Simulation summary

At the HSE level, Na₂AlSi₃ON₅ (P3₁) shows a frequency of the most intense Raman mode above 50 cm⁻¹ calculated with HSE06 of 653 cm-1, a HSE06 Raman efficiency of the most intense line above 50 cm⁻¹ of 3.1 10⁻⁹ per cm and steradian, a HSE06-calculated total Raman efficiency S_tot for shifts above 50 cm⁻¹ without LO lines of 58.5 10⁻⁹ per cm and steradian, an area of the dominant Raman line normalised to that of the whole spectrum, from the HSE06 hybrid functional of 5 % and a highest Γ-point phonon frequency without LO–TO splitting (HSE06) of 1049 cm-1.